According to rev-vdW-DF2, the splitting of surface-bound RuO into adsorbed ruthenium and oxygen atoms on Al-terminated RuAl(100) (remark: this method puts whole depositions too far uphill) has a reaction energy for separately adsorbed reactants and products of -0.44 eV.
According to rev-vdW-DF2, cyclo[C(CHCH3)CCHCHCH]_ads → cyclo[C(CCH3)CCHCHCH]_ads + H_ads at the Ni/Si-terminated NiSi(111) surface (remark: not checked against measurements) has a reaction energy for separately adsorbed reactants and products of 0.19 eV.
At the PBE0-D3(BJ) on r2SCAN+rVV10 geometries level, the reaction Si-Si + H2O → Si-OH + H-Si of one molecule with one Si-Si bond in Si-rich a-SiN:H with 13 at.% H (Si52N56H16 model) (at one 2.34 Å bond picked as typical, with the attacked Si bonded to 3 N and 1 Si, and the leaving Si to 2 N and 2 Si at angles of 98°, 118° and 121° to the bond) (remark: the same calculation in r2SCAN+rVV10 missed its lab check on reaction energies; the glass is a bond-switching model) shows a ΔrE relative to the infinitely separated molecule and glass, negative if exoergic of 0.13 eV.
According to rev-vdW-DF2, the surface reaction BH2Br_ads → BHBr_ads + H_ads on single-crystal Mo(321) (remark: not checked against measurements) has a reaction energy for separately adsorbed reactants and products of 0.06 eV.
According to optB88-vdW//rev-vdW-DF2, the dissociation of adsorbed TiI into adsorbed Ti and I on the Al-terminated γ-TiAl(110) surface (remark: this method puts whole depositions too far uphill) has a reaction energy for separately adsorbed reactants and products of 0.84 eV.
At the RPBE//rev-vdW-DF2 level, the reaction Mo(CH3NCH2)(N(CH3)2)* → Mo(N(CH3)2)* + CH3NCH2* on Mo/N-terminated β-Mo2N(001) (remark: this method puts whole depositions too far uphill) shows a reaction energy for separately adsorbed reactants and products of 0.75 eV.
At the rev-vdW-DF2//r2SCAN+rVV10 level, the reaction Mo(CO)6 → Mo(CO)5* + CO on TiN(111) ending in a complete oxygen layer at the would-be nitrogen sites, with every third O atom bonded to H (0.93 nm² cell) (remark: not checked against measurements) shows a ΔEr for forming the adsorbed products from the non-interacting reactants of 0.19 eV, a ΔE, separated reactants → separated products of 0.49 eV and an energy required to desorb the gaseous product of 0.30 eV.
According to RPBE//rev-vdW-DF2, the reaction Rh(C2H4)(Cp)* → Rh(Cp)* + C2H4* on Rh(111) (remark: this method puts whole depositions too far uphill) has a reaction energy for separately adsorbed reactants and products of -0.80 eV.
According to RPBE//rev-vdW-DF2, the process Hf(NH)I3(a) → Hf(HI)NI2(a) at the Hf/N-terminated HfN(100) surface (remark: this method puts whole depositions too far uphill; the program warned about an electronic state) has a reaction energy for separately adsorbed reactants and products of 3.04 eV.
According to r2SCAN+rVV10, the reaction Hthd → C11H19O2* + H* (by C-H scission; Hthd = 2,2,6,6-tetramethyl-3,5-heptanedione (enol)) on clean copper (111) surface (1.48 nm² cell) (remark: not checked against measurements) has a ΔEr for forming the adsorbed products from the non-interacting reactants of -0.39 eV.
At the optB88-vdW//rev-vdW-DF2 level, the surface reaction CH3CHO_ads → CH3CO_ads + H_ads on single-crystal Ru(0001) (remark: not checked against measurements) shows a reaction energy for separately adsorbed reactants and products of -0.51 eV.
According to r2SCAN on r2SCAN+rVV10 geometries, the reaction B-O + H2O → B-OH + H-O of one molecule with one B-O bond in BPSG with an atomic ratio B:P:Si = 3:2:14 (modeled as Si28B6P4O75) (at one 1.36 Å bond picked for a low product, with the attacked B bonded to 3 O, and the leaving O to 1 B and 1 Si at an angle of 149° to the bond) (remark: the same calculation in r2SCAN+rVV10 missed its lab check on reaction energies; the glass is a bond-switching model; other bonds change too) has a ΔrE relative to the infinitely separated molecule and glass, negative if exoergic of -0.73 eV.
According to HSE06-D3(BJ)//r2SCAN+rVV10, the reaction O-H* + MoCl5 → O-MoCl4* + HCl at a full inhibitor layer of butylsilane (bound by SiH3(nBu) + H* → SiC4H11* + H2; 2.7 per nm²) on amorphous Al2O3 with 7.2 OH/nm² (1.11 nm² cell) (remark: not checked against measurements; one patch of a glass that a learned potential made; the separated products may be too high; the slab has a lower form) has a ΔE, separated reactants → separated products of -0.66 eV.
According to r2SCAN on r2SCAN+rVV10 geometries, the reaction Si-CH3 + H2O → Si-OH + CH4 of one molecule with one Si-CH3 bond in porous low-k organosilicate glass (SiCOH) with two methyl groups per three Si atoms (simulated as Si27C18O45H54) (lowest found in a search over such bonds) (remark: the same calculation in r2SCAN+rVV10 missed its lab check on reaction energies; the glass is a bond-switching model) has an E_products − E_reactants (free molecule and empty glass as reactants, byproduct removed to the gas phase) of -1.36 eV.
According to HSE06-D3(BJ)//r2SCAN+rVV10, the reaction O-H* + Ru(tmm)(CO)3 → O-Ru(CO)3(tmm·H)* (Ru(tmm)(CO)3 = tricarbonyl(trimethylenemethane)ruthenium) on β-Si3N4(0001) surface terminated with 6.0 OH nm⁻² and 6.0 NH nm⁻² (1.50 nm² cell) (remark: not checked against measurements; the slab has a lower form) has a ΔEr for forming the adsorbed products from the non-interacting reactants of -0.53 eV.
According to optB88-vdW//rev-vdW-DF2, the surface reaction AlClI_ads → AlCl_ads + I_ads on Al3Sc(111), Al/Sc termination (remark: this method puts whole depositions too far uphill) has a reaction energy for separately adsorbed reactants and products of -0.20 eV.
According to rev-vdW-DF2, loss of one H atom from adsorbed C2H5 to the surface, forming C2H4* and H*, on Si-terminated TiSi2 (C54) (111) (remark: not checked against measurements) has a reaction energy for separately adsorbed reactants and products of 0.37 eV.
According to rev-vdW-DF2, the reaction TaI5* + H* → TaI4* + HI* on Si-terminated TaSi2(10-12) (remark: this method puts whole depositions too far uphill) has a reaction energy for separately adsorbed reactants and products of 0.36 eV.
At the ωB97M-V//r2SCAN+rVV10 level, the reaction O-H* + MoOF4 → O-MoOF3* + HF at a full inhibitor layer of (dimethylamino)trimethylsilane (bound by SiMe3(NMe2) + H* → SiC3H9* + C2H7N; 2.8 per nm²) on amorphous SiO2 with 4.1 OH/nm² (1.45 nm² cell) (remark: not checked against measurements; one patch of a glass that a learned potential made; the slab has a lower form) shows a ΔEr for forming the adsorbed products from the non-interacting reactants of 0.08 eV and a ΔE, separated reactants → separated products of 0.08 eV.
At the rev-vdW-DF2 level, the reaction Ru(acac)2(CO)2* → Ru(acac)2(CO)* + CO* on Ru/Si-terminated CsCl-type RuSi(110) (acac: acetylacetonate) (remark: this method puts whole depositions too far uphill) shows a reaction energy for separately adsorbed reactants and products of -1.42 eV.
At the r2SCAN+rVV10//rev-vdW-DF2 level, the surface reaction CH3CHCHC_ads → CH3CCHC_ads + H_ads on single-crystal Ni(111) (remark: not checked against measurements) shows a reaction energy for separately adsorbed reactants and products of -0.07 eV.
At the rev-vdW-DF2//r2SCAN+rVV10 level, the etch step *IrO + *O → IrO2(g) (the Ir is an adatom, and takes O from the terrace) on Ir(111) with 1.0×10¹⁴ O/cm² on its terrace (1.02 nm² cell) (remark: not checked against measurements; a structure isn't fully relaxed) shows a reaction energy with the product kept adsorbed in its lowest-energy geometry found of 0.18 eV.
At the HSE06-D3(BJ)//r2SCAN+rVV10 level, the etch step *Zn + *OH + HF(g) → *Zn-F + H2O(g) (HF turning OH into H2O) on hydroxylated wurtzite ZnO(0001), with 5.6 bridging OH per nm² (1.08 nm² cell) (remark: not checked against measurements; the polar slab has an unscreened field) shows an E_rxn, isolated reactants to isolated products of -0.40 eV and an energy of the separated products relative to the separated reactants, at the most favourable site found of -0.48 eV.
According to HSE06-D3(BJ)//r2SCAN+rVV10, the reaction H* + H* → H2(g) (recombinative desorption) at the two atoms of one dimer (Si-H and Si-H) on H-covered Si(001)-2×1, with one As atom in the nearest like top site that isn't bonded to the site (no H on As, 2.36 nm² cell) (remark: not checked against measurements) has a reaction energy with products at infinite separation of 2.18 eV, a reaction energy to the adsorbed products, before desorption of 2.10 eV and an energy of desorption of the gaseous product of 0.08 eV.